Computed values

crystal; symmetry; functional; electronic DOS at the Fermi energy [per eV per atom]
NiCrN2; I-42d; r²SCAN; 0.28
hexagonal Ta3Bi2Se6; P63/mcm; r2SCAN+rVV10; 0.35
tetragonal Ga4Ni3Co; I4/mmm; r²SCAN; 0.31
hexagonal titanium(IV) telluride; P63mc; r2SCAN+rVV10; 0.45
cubic AlAuAgMn; F-43m; r²SCAN; 0.35
tetragonal Al6GaCu; P4/mmm; r²SCAN; 0.37
orthorhombic Mo3VNb; Cmcm; r²SCAN; 0.57
rhombohedral Ga8Pt6Ge; R-3; r²SCAN; 0.19
Ca3LaIn2; Pmc21; r²SCAN; 0.82
hexagonal Sc4SbN3; P63/mmc; r²SCAN; 0.34
orthorhombic In11Ir6La5; Cmmm; r²SCAN; 0.42
tetragonal Rh2SrSiAs; I4mm; r²SCAN; 0.53
tetragonal Zn2SrSi2; I4/mmm; r²SCAN; 0.16
tetragonal AuTiSc2N; P4/mmm; r²SCAN; 0.55
tetragonal AlIrRh6; P4/mmm; r²SCAN; 0.76
MgHf2; I4/mmm; r²SCAN; 0.43
Na4LiCe3O8; R-3m; r2SCAN+U; 0.51
Fe5ZnGa2; I4/mmm; r²SCAN; 0.43
tetragonal Pt2MnHf; P4/mmm; r²SCAN; 0.44
La2YTe3; Immm; r2SCAN+rVV10; 0.65
rhombohedral Zn15Ni2La2; R-3m; r²SCAN; 0.42
rhombohedral InMg2Y2; R-3m; r²SCAN; 0.93
MnAuZn; P-62m; r²SCAN; 0.40
La8Fe2Co; P-1; r²SCAN; 0.82
rhombohedral InP2S6; R3; r2SCAN+rVV10; 0.57
orthorhombic In4PdYb; Cmcm; r²SCAN; 0.46
ZrNiIr; P63/mmc; r²SCAN; 0.53
Ta3SiC2; P63/mmc; r²SCAN; 0.47
tetragonal Sn3InPt4Sr2; P-4m2; r²SCAN; 0.50
NiCo2Te6; P-31m; r2SCAN+rVV10; 0.39
orthorhombic Al3Ni4Y2; Cmce; r²SCAN; 0.56
tetragonal Al5CoY; P4/mmm; r²SCAN; 0.26